Simulation summary

| Crystal | Method | Remark | Valence offset (film less substrate) [eV] | Conduction offset (film less substrate) [eV] |
|---|---|---|---|---|
| F-43m ZnS(110) on F-43m GaN(110) | r2SCAN+rVV10 with HSE06 band edges | - | 0.34 | 0.74 |
| cubic SiGe(110) on tetragonal ZnGeAs2(110) | r2SCAN+rVV10 | not checked against measurements | 0.18 | 0.27 |
| cubic MgTe2(110) on tetragonal AlInAs2(100) [zincblende (110)] | r2SCAN+rVV10 with HSE06 band edges | - | -0.32 | 0.02 |
| monoclinic CaTiSiO5(100) on orthorhombic K2PtS2(001) | r2SCAN+rVV10 with HSE06 band edges | - | -3.62 | -1.28 |